DFT results

BaS2 (barium sulfide) in I4/mcm, #140 by DFT (r2SCAN) -> ρ_calc 4.018 g cm⁻³, mean distance to the closest neighbouring atom 2.499 Å, cell parameter a 6.368 Å, length of lattice vector c 8.214 Å, average Ba-site bond length (8 nearest neighbors) 3.273 Å [experiment: BaS2 (YbS2 type, C2/c): density = 3.84 g/cm³ (single crystal, X-ray density, X-ray diffraction)]
SnPt2S2Te4 in C2/m by r2SCAN+D3(BJ) -> ρ_calc 8.015 g cm⁻³, mean distance to the closest neighbouring atom 2.563 Å, cell parameter a 13.12 Å, unit-cell parameter b 3.947 Å, length of lattice vector c 8.785 Å, conventional unit-cell parameter β 99.18 degrees